Computed values

Within DFT-LDA, rhombohedral Cd1 Pb1 S1 Se1 in No. 160 is found to have a conduction-band effective mass of 0.20 m_e.
A sheet of VTeSe (two layers, parallel, Se over a hollow) was studied in PBE+D3(BJ), where its largest single-site spin moment (m$_{max}$) equals 0.913 μB and its binding energy per unit area between the two layers equals 0.572 J/m2.
Within GGA-PBEsol, monoclinic C1 Ge1 Si6 Sn4 in No. 6 (1:1 superlattice) is found to have a DOS near E$_{F}$ (about ±0.4 eV) of 0.206 states/eV per atom.
Within DFT-LDA, tetragonal C1 Si1 Sn2 in No. 115 is found to have a DOS near E$_{F}$ (about ±0.4 eV) of 0.141 states/eV per atom.
Within GGA-PBEsol, orthorhombic ordered Sn$_{0.5}$Si$_{0.5}$O$_{2}$ in No. 31 is found to have an a-axis lattice constant of 2.962 Å, a lattice parameter b of 9.103 Å, a c-axis length of 4.424 Å, a mass density of 5.868 g/cm^3, a mean nearest-neighbor separation of 1.859 Å and a mean nearest-neighbour (NN) distance of tin for a coordination number of 6 of 2.037 Å.
Within rVV10, Pd2SiGe in Pmc21 (1 + 1 superlattice) is found to have a DOS near E$_{F}$ (about ±0.4 eV) of 0.271 states/eV per atom.
Within mBJ, HfZrSn2O8 in P21 (2 + 2 superlattice) is found to have a conduction-band effective mass of 0.51 m_e.
Within HSE, orthorhombic ordered Si$_{0.5}$Ge$_{0.5}$ in No. 51 (4:4 superlattice) is found to have a calculated VBM–CBM gap of 1.0 eV. In the lab, Si0.5Ge0.5 (alloy, amorphous) shows an optical gap of 1.45 eV (film, hydrogenated a-Si,Ge:H, about 50 at.% Ge, glow discharge, Tauc plot).